[PBEsol] InAl4As3Sb2 in Cm: lattice constant a = 7.292 Å, lattice constant b = 4.216 Å, lattice constant c = 17.38 Å, density = 4.337 g/cm³, mean distance to the nearest neighbour = 2.537 Å, mean distance from In to its nearest neighbour = 2.606 Å
[PBEsol] rhombohedral BiRuO₃ in R3c, Pb incorporated on the Bi sublattice (PbBi), 1 in 6: lattice constant a = 5.712 Å, lattice constant c = 12.62 Å, mean distance from the doped site to its 6 nearest neighbours = 2.629 Å, change in volume per atom = 0.873 %